Calculations on CoMo2Ru (P3m1, No. 156) with LDA (remark: doubtful: it includes the strain energy of another functional's geometry) yield a formation energy per atom of 0.22 eV atom⁻¹. Calculations on P4TlY3 (Pm-3m, No. 221) with r2SCAN yield a formation energy per atom of -1.26 eV atom⁻¹.